{"formula": "Mg4Pt2InAl", "sg": "P-6m2", "xc": "SevenNet-0 (machine-learned potential)", "modulus of rigidity (Hill average) [GPa]": 26.52, "VRH Young's modulus [GPa]": 72.79, "elastic stiffness coefficient c11 [GPa]": 137.6, "elastic stiffness coefficient c12 [GPa]": 101.2, "elastic stiffness coefficient c13 [GPa]": 57.51, "elastic stiffness coefficient c33 [GPa]": 151.4}
{"formula": "Pd-Ga-Sn compound Pd9GaSn2", "sg": "I4mm, tetragonal", "case": "Ga_Sn (q = 0) (site 2 of 2), vs. pure elements, 24 atoms/cell", "xc": "AM05", "remark": "doubtful: it includes the strain energy of another functional's geometry", "energy of formation [eV]": 0.1}